First-principles data

r2SCAN on r2SCAN+rVV10 geometries gives a surface In atom (bonded to 5 O, and to O of the adsorbate; 1.5 Å below the adsorbate-free surface's top heavy atom; one of 2 alike) beside reacted HCOOH (split into CHO2 (on In) and H (on O)) on fluorinated bixbyite In₂O₃(111) surface (3.4 bridging F/nm²) (areal coverage of 0.56 per square nanometer) (remark: other products may be lower) a Bader charge on In in the ground state of 1.96 e, a final-state partial charge on In from Bader analysis, including the charge of the core hole of 2.39 e and a spread of the In 3d5/2 initial-state shifts across like atoms (highest minus lowest) of 0.30 eV.